DFT results

At the an optimally tuned hybrid (PBE-based, with a spin-orbit correction) level, triclinic SbAs3Se6 [P-1, No. 2] shows a calculated lowest direct band gap minus fundamental band gap from the optimally tuned hybrid of 0.23 eV.

At the an optimally tuned hybrid (PBE-based, with a spin-orbit correction) level, realgar (As4S4) [P21/c] shows a calculated lowest direct band gap minus fundamental band gap from the optimally tuned hybrid of 0.12 eV.

At the an optimally tuned hybrid (PBE-based, with a spin-orbit correction) level, Ca2SnO4 [Pbam] shows a calculated lowest direct band gap minus fundamental band gap from the optimally tuned hybrid of 0.08 eV.

According to an optimally tuned hybrid (PBE-based, with a spin-orbit correction), GaSiTe [R-3m] has a calculated lowest direct band gap minus fundamental band gap from the optimally tuned hybrid of 0.34 eV.

According to an optimally tuned hybrid (PBE-based, with a spin-orbit correction), tetragonal Cu2MgGeSe4 [I-42m, No. 121] has a calculated lowest direct band gap minus fundamental band gap from the optimally tuned hybrid of 0.00 eV.

According to an optimally tuned hybrid (PBE-based, with a spin-orbit correction), orthorhombic rubidium yttrium copper sulfide (RbY2CuS4) [Cmcm, No. 63] has a calculated lowest direct band gap minus fundamental band gap from the optimally tuned hybrid of 0.16 eV.

At the an optimally tuned hybrid (PBE-based, with a spin-orbit correction) level, triclinic Ga2AlAsTe3 [P1, No. 1] shows a calculated lowest direct band gap minus fundamental band gap from the optimally tuned hybrid of 0.15 eV.

According to an optimally tuned hybrid (PBE-based, with a spin-orbit correction), hexagonal tungsten selenide (WSe2) [P6_3/mmc, No. 194] has a calculated lowest direct band gap minus fundamental band gap from the optimally tuned hybrid of 0.72 eV.

At the an optimally tuned hybrid (PBE-based, with a spin-orbit correction) level, trigonal calcium copper sulfide (CaCu2S2) [P-3m1, No. 164] shows a calculated lowest direct band gap minus fundamental band gap from the optimally tuned hybrid of 0.00 eV.

According to an optimally tuned hybrid (PBE-based, with a spin-orbit correction), tetragonal LiZnPS4 [I-4, No. 82] has a calculated lowest direct band gap minus fundamental band gap from the optimally tuned hybrid of 0.46 eV.

At the an optimally tuned hybrid (PBE-based, with a spin-orbit correction) level, Cu2GaAlTe4 [I-4] shows a calculated lowest direct band gap minus fundamental band gap from the optimally tuned hybrid of 0.15 eV.

At the an optimally tuned hybrid (PBE-based, with a spin-orbit correction) level, ilmenite-type ZnTiO3 [R-3] shows a calculated lowest direct band gap minus fundamental band gap from the optimally tuned hybrid of 0.02 eV.